compound; system; method; remark; harmonic wavenumber [1/cm]
α-cristobalite SiO2(101) with 4.9 single silanols per nm²; "band of the skeletal bend at N bonded to two C, Hf and Zn (mixed with the skeletal bend at Hf bonded to three N and O; Zn-N stretch of N bonded to two C, Hf and Zn; one mode per cell) at the reacting site after the step Zn-O-H* + Hf(NMe2)4 → Zn-O-Hf(NMe2)3* + HNMe2 (earlier: ZnMe2 binds at O-H and loses Me as CH4, then H2O replaces the grafted group's Me with OH, releasing CH4), 1.6 nm² cell"; DFT (PBEsol); "such values missed their lab check in r2SCAN+rVV10; the product may have lower forms"; 366